Computed values

[r2SCAN] titanium monoaluminide in #123, L1₀, uniaxial compressive stress along [110], all other stress components zero: transverse strain perpendicular to the loading direction and to [001] at 0.8% compressive strain = 0.1 %, transverse strain perpendicular to the loading direction and to [001] at 2% compressive strain = 0.3 %, transverse strain perpendicular to the loading direction and to [001] at 4% compressive strain = 0.5 %, transverse strain perpendicular to the loading direction and to [001] at 6% compressive strain = 0.8 %, transverse strain perpendicular to the loading direction and to [001] at 8% compressive strain = 0.9 %, transverse strain perpendicular to the loading direction and to [001] at 10% compressive strain = 1.1 %